First-principles data

Formula  Space group  System  Theory  Remark  Isotropic hyperfine parameter a for ²⁷Al [MHz]  ²⁷Al dipolar hyperfine coupling b (A∥ = a_iso + 2b) [MHz]
α-alumina  R-3c  substitutional Re impurity at the Al site (Re_Al), charge +2, spin 1, about C1 symmetry, nucleus: Al with 6 O at 1.84 to 1.96 Å, 3.33 Å from the atom with the most spin, the lower in axial coupling's size of 2 such  DD-PBE0 on HSE06 geometries  the isotropic part lacks core polarization  6.57  0.99